Calculated properties

[r2SCAN+rVV10] K2VSbS5 (Pnma): density = 2.79 g/cm³, energy above competing phases = 1 meV/atom, cohesive energy = 3.81 eV/atom
[DFT-r2SCAN] NdTiSbO6 (P-1) (remark: 4f levels left out): computed band gap = 3.36 eV
[r2SCAN+U] CuVO3 (C2/c): shear modulus = 15 GPa, Young's modulus = 40 GPa
[DFT-r2SCAN] (001) Ti₈Mn₂Fe₃Ir₃Pb₂ surface (I4/mmm, No. 139) (remark: on (001), next to Mn): barrier to splitting gaseous H2 in r2SCAN = 0.91 eV, transition-state energy for splitting H2 in r2SCAN = 0.91 eV
[DFT-r2SCAN] Ta₁₈Ru₇ (I4/mmm, No. 139): net magnetic moment = 0.00 μB/atom
[DFT-r2SCAN] W₂SeS₃ (Pnma, No. 62): density = 7.58 g/cm³, energy above competing phases = 0 meV/atom, cohesive energy = 5.39 eV/atom
[DFT-r2SCAN] LaNi₂ (P6₃/mmc, No. 194): net magnetic moment = 0.00 μB/atom
[DFT-r2SCAN] NiGa₂Se₄ (P-3m1, No. 164): net magnetic moment = 0.00 μB/atom
[r2SCAN+rVV10] CsC4 (R-3m), (0001) surface: surface energy = 0.13 J/m2
[DFT-HSE06] K₂InGaS₄ (C2/c, No. 15): computed band gap = 3.39 eV
[DFT-r2SCAN] (123) K₂Li₃GaSe₄ surface (Ibam, No. 72): surface energy = 0.32 J/m2
[DFT-r2SCAN] Sc₄Ir₃Cd₂ (I4/mmm, No. 139): formation energy = -0.84 eV/atom
[DFT-r2SCAN] LaMgZnTaO₆ (P4₂/n, No. 86): net magnetic moment = 0.00 μB/atom
[DFT-r2SCAN] Na₂Si₂₅C₂₄H₁₅I (P1, No. 1): computed band gap = 2.08 eV
[r2SCAN+U] (001) LiMg₁₂Ni₄TcO₁₈ surface (P4/nmm, No. 129), on: cation: adsorption energy of CO on a metal or metalloid ion = -0.49 eV, adsorption energy of H2O on a metal or metalloid ion = -0.70 eV, adsorption energy of CO on a metal or metalloid ion less that of H2O = 0.22 eV
[DFT-r2SCAN] (10-1) τ1-Fe₃Al₃Si₂ surface (remark: on (10−1), N next to Al, H to Si): barrier to splitting adsorbed NH3 in r2SCAN = 0.85 eV, transition-state energy for splitting NH3 in r2SCAN = -0.37 eV
[DFT-r2SCAN] (121) CaReB₄ surface (Pbam, No. 55) (remark: may be polar): surface energy = 2.51 J/m2
[DFT-r2SCAN] Lu₂Rh₂O₇ pyrochlore: density = 8.83 g/cm³, cohesive energy = 5.87 eV/atom, states at Fermi level = 0.252 per eV per atom
[a search for surface states (r2SCAN)] BaGa₄O₇ (P312, No. 149): computed semilocal surface band gap = 3.45 eV
[DFT-r2SCAN] Ca₃Co₄Si₄ (I-43m, No. 217): volume = 16.2 Å³/atom
[r2SCAN+rVV10] BiSb₃S₆ (Pmc2₁, No. 26): net magnetic moment = 0.00 μB/atom
[DFT-r2SCAN] Ni6Pt5 (P1), neutral Ni vacancy, Ni-rich: formation energy = 1.28 eV
[HSE06+D3] Cs₂MgGeTe₂Se₂ (Cc, No. 9): computed band gap = 2.11 eV
[r2SCAN+rVV10] Sr₈O₇ (Cmme, No. 67): bulk modulus = 77 GPa